## Mg-Ti-Cu-Ga compound MgTiCu₂Ga₂ (space group #164), fixed MgScCu₂Ga₂ cell
r²SCAN results
mean distance to the nearest neighbour: 2.605 Å
mean distance from the Ti site to its 14 nearest neighbours: 2.829 Å

## Ca2AuO2Br (space group R-3m), -3% biaxial strain in the (0001) plane
GGA-PBEsol results
volume: 18.6 Å³ per atom

## palladium silicide Pd₂Si (space group #129)
GGA-PBEsol results
resistivity times mean free path, ρλ (in the basal plane): 27.71 10⁻¹⁶ Ω m²
resistivity times mean free path, ρλ (along c): 37.58 10⁻¹⁶ Ω m²
Poisson's ratio (Hill average): 0.358
longitudinal speed of sound in a polycrystal: 5.379 km/s
transverse speed of sound in a polycrystal: 2.529 km/s
elastic Debye temperature: 349.0 K
experiment: Pd2Si (P-62m): Debye temperature = 337 K (calorimetric, low-temperature specific heat)

## Co-Pt compound CoPt (space group #51)
r²SCAN results
remark: without LO-TO splitting
top optical phonon: 230 cm⁻¹

## Tl₂MgSiS₄ (space group #121)
GGA-PBEsol results
remark: doubtful
mean electronic relative permittivity: 7.667
long-wavelength refractive index (mean over directions): 2.769

## Ba₂Fe₂Rh₂SbAs₃ (space group #5)
MACE-MPA-0 (machine-learned potential) results
remark: without LO-TO splitting
top optical phonon: 235 cm⁻¹

## Nb2CSe2 (space group C2/m)
r²SCAN+D3(BJ) results
volume: 17.3 Å³ per atom

## titanium niobium antimonide TiNb₂Sb (space group #40)
N12-SX results
theoretical band gap: 0.00 eV

## calcium tin titanium oxide CaSnTi₂O₆ (space group #38)
DFT-LDA results
mean electron mass: 1.14 electron masses

## Rh-Cu-In compound Rh₃CuIn₄ (space group #123)
BLYP results
density of states within about 0.2 eV of the Fermi level: 0.409 states/eV per atom

## Ta-V-Rh compound Ta₂VRh (space group #123)
HSE results
density of states within about 0.2 eV of the Fermi level: 0.641 states/eV per atom
mean Fermi velocity: 3.943 10⁵ m/s

## Te (space group R-3)
GGA-PBEsol results
bulk modulus: 26 GPa
experiment: Te (trigonal, P3121): bulk modulus = 22 GPa

## Pd-Cd compound PdCd₃ (space group #69)
r²SCAN results
volume: 18.5 Å³ per atom

## wurtzite ZnSe (space group P63mc)
DFT-LDA results
theoretical smallest direct gap: 1.301 eV
experiment: band gap = 2.79 eV (wurtzite, 0 K)

## Na3Sr3P2Sb (space group P-62m)
GW (G0W0@HSE06) results
theoretical smallest direct gap: 1.952 eV

## Ti-Pt-Zn compound Ti₄PtZn (space group #65)
HSE results
energy of formation: -0.48 eV per atom

## Mg4IrRhGe2 (space group P-6m2)
r²SCAN results
energy of formation: -0.52 eV per atom

## Y4ScAlN6 (space group C2/m)
AM05 results
volume: 13.0 Å³ per atom

## Tl₂SBr₂Cl₄ (space group #139)
HSE results
energy of formation: -0.49 eV per atom

## Ca-Hg-Ga compound Ca₃Hg₂Ga (space group #123)
MACE-MPA-0 (machine-learned potential) results
shear modulus (Hill average): 21.09 GPa
Young's modulus (Hill average): 51.81 GPa
elastic constant C11: 54.67 GPa
elastic constant C12: 20.30 GPa
elastic constant C13: 21.28 GPa
elastic constant C33: 50.89 GPa

## strontium nickel oxide SrNiO₃ (space group #186)
HSE results
theoretical band gap: 3.18 eV

## As₄O₅ (space group #11)
PBEsol+D3(BJ) results
remark: doubtful: it includes the strain energy of another functional's geometry
energy of formation: -1.06 eV per atom

## Nb-Mn-Fe-Sn compound NbMnFeSn (space group #216)
HISS results
theoretical smallest direct gap: 2.403 eV
hole mass (harmonic mean over directions): 0.495 m_e
shear modulus (Hill average): 158.3 GPa
Young's modulus (Hill average): 387.6 GPa
elastic constant C11: 431.5 GPa
elastic constant C12: 135.8 GPa

## Hf6ScInN2 (space group Amm2)
HSE12 results
theoretical band gap: 0.00 eV